DFT results

According to r2SCAN, AlGaS3 (Cc) has an electron Fröhlich parameter αe of 1.03, a binding energy of the electron polaron of 39 meV, a polaron effective mass m*p (electron) of 0.46 m₀, a Fröhlich electron-phonon coupling parameter for holes of 2.22, a hole-polaron binding energy Eb of 89 meV and an effective mass of the hole polaron of 2.9 m₀.
According to r²SCAN+SOC, electron transport in CaP2Ru2 (I4/mmm) (remark: The undoped crystal's own electrons and holes change the coefficient by 10 μV/K or more up to 10²¹ per cm³ at 300 K, up to 10²¹ at 600 K and up to 10²¹ at 900 K, and the second set's often at heavier doping and lower temperature too. Those values hang on the overlap, and on giving electrons and holes the same relaxation time. r2SCAN can close a real gap. HSE06 gives these bands no gap) has a S (600 K, doping 1e+18 cm⁻³) of -2 uV/K, a S (600 K, doping 1e+19 cm⁻³) of -2 uV/K, a S (600 K, doping 1e+20 cm⁻³) of -1 uV/K and a S (600 K, doping 1e+21 cm⁻³) of -1 uV/K.
According to r²SCAN+U and HSE06, langasite-type Fe3O14Si2Sr3Ta has a low-frequency dielectric constant of 20.0.
At the r²SCAN+rVV10 level, BaGa2Se6Si (P1) (temperature: 300 K) shows a cubic-to-harmonic force ratio in percent at classical thermal displacements of 17, a four-phonon scattering as a percentage of all scattering of heat-carrying phonons of 12 and a wave-like tunneling share of κL in percent of 11.
At the r2SCAN level, columbite-type MgO6V2 (temperature: 600 K) shows a lattice thermal conductivity κL of 3.1 W m-1 K-1, an isotope-pure lattice thermal conductivity (LTC) of 3.1 W m-1 K-1, a lattice thermal conductivity at a grain size of 100 nm of 2.8 W m-1 K-1, a lattice heat diffusivity of 0.82 mm²/s, an isochoric heat capacity per unit volume of 3.72 MJ/(m³ K) and a Cv-weighted anharmonic phonon linewidth as % of frequency of 4.8.
At the r2SCAN level, O5SiSrTi (C2/c) shows an electronic dielectric constant of 4.13, a RI of 2.03, an optical anisotropy Δn of 0.230, a below-gap reflectance of 0.116, an αe of 11.9 Å³ per formula unit and a highest polar LO phonon frequency of 983 cm-1.
According to r2SCAN, rhombohedral LaN3W (temperature: 600 K) has a cubic-to-harmonic force ratio in percent at classical thermal displacements of 18, a four-phonon scattering as a percentage of all scattering of heat-carrying phonons of 11 and a wave-like tunneling share of κL in percent of 17.
At the HSE06+SOC level, electron transport in CdCu2SeSnTe3 (Cm) shows a S (900 K, doping 1e+18 cm⁻³) of -238 uV/K, a S (900 K, doping 1e+19 cm⁻³) of -282 uV/K and a S (900 K, doping 1e+20 cm⁻³) of -135 uV/K.